DFT results

Calculations on MnFePt4Al2 [R-3m] with PET-OMat-S (machine-learned potential) yield an atomic volume of 15 A^3/atom.

Experiment gives CaF2 (fluorite, Fm-3m) a formation enthalpy of -1215 kJ/mol (298 K). With vdW-DF, we obtain for CaF2 [P42/mnm] a heat of formation of -4.4 eV per atom.

Calculations on GeSiO4 [Cmmm] (-2% biaxial strain in the (100) plane) with HSE06@PBE yield a calculated lowest direct band-gap energy E_dir of 5.640 eV.

Calculations on Ga3As2Sb [P3m1] with SevenNet-l3i5 (machine-learned potential) yield a heat of formation of -0.3 eV per atom.

Calculations on ordered Cd0.5Zn0.5Se [R3m] with PBEsol yield a frequency of the lowest Γ-point optical mode (negative values denote imaginary frequencies) of 39.78 cm⁻¹.

Calculations on TaGe [P63/mmc] with PBEsol yield a density of states N(E) averaged over approximately E_F ± 0.2 eV of 0.802 states/eV per atom and a ⟨v_F⟩ of 4.056 10⁵ m/s.

With PBE+D3(BJ), we obtain for NiNb2S5 [Cmcm] (-0.75% isotropic strain within the (010) plane) a calculated energy band gap of 0.0 eV.

With LDA, we obtain for ordered CdS0.6Se0.4 [R3m] a CBM effective mass of 0.07 m0.

With PBE+U, we obtain for La8Ni2Cr2O17 [C2] a heat of formation of -3.2 eV per atom.

Experiment gives ZnS (zincblende, F-43m) an electronic permittivity of 5. Calculations on wurtzite ZnS [P63mc] with PBE yield a frequency of the lowest Γ-point optical mode (negative values denote imaginary frequencies) of 67.37 cm⁻¹ and an average electronic part of the relative permittivity of 5.845.

With r2SCAN, we obtain for V3GeN [Cmcm] (pressurized to 2.5 GPa) an atomic volume of 12 A^3/atom.

Calculations on SnGeSiN4 [Cm] with PBE0@PBE yield a calculated energy band gap of 3.0 eV.